DFT results

Sc6In3O2 (001) [I4/mmm, #139] / r2SCAN+rVV10 / E_surf 0.9 J/m2
LuRuB2 (101) [Pnma, #62] / r²SCAN / E_surf 2.1 J/m2
Sr2YTaO6 [P21/c], (010) surface / r²SCAN / E_surf 1.3 J/m2
Pd2Bi (213) [I4/mmm, #139] / r²SCAN / E_surf 0.9 J/m2